Simulation summary

alpha-As<sub>2</sub>Te<sub>3</sub>, nitrogen at an interstitial site (N<sub>i</sub>) / hybrid DFT (HSE06) (remark: this charge state isn't settled) / r<sub>min</sub>(N–As), charge state q = +1 1.87 Å